DFT results

## C7H4Cl2Se [P21/m]
rVV10 results
direction-averaged hole mass mh (harmonic mean): 4.119 mₑ
G_VRH: 3.29 GPa
Young's modulus (Voigt–Reuss–Hill average): 9.13 GPa
Poisson's ratio (Hill): 0.388

## PbGeSi [P-3m1, No. 164], -1.2% biaxial strain in the (0001) plane
r2SCAN results
N(E) within ~0.2 eV of EF: 0.409 states/eV per atom
average in-plane stress (σxx + σyy)/2 (tensile > 0): 0.568 GPa

## Cd6Mg2Sr [Immm, No. 71]
PBEsol results
remark: doubtful
N(E) within ~0.2 eV of EF: 0.314 states/eV per atom

## ZnBeSeTe [P2221, No. 17]
HSE06 results
energy relative to the Pmm2 ordering: -1.200 meV per atom

## CaZrSiGeO7 [P1], -0.8% biaxial strain in the (001) plane
PBEsol results
average volume per atom: 13 Å³ per atom

## NbSe2Cl2, nanosheet, -2% uniaxial strain in its plane, at right angles to a shortest lattice vector
HSE12 results
valence band maximum below the vacuum level: 6.2 eV

## Mg2Cr2O7 [C2/m], spins 120° spiral
PBEsol results
largest atomic spin magnetic moment: 0.938 Bohr magnetons
energy relative to the ferromagnetically initialized state: -0.922 meV per Cr atom

## Al2SSe2 [I41md, No. 109], -3.6% uniaxial strain along [110]
BLYP results
direction-averaged hole mass mh (harmonic mean): 0.633 mₑ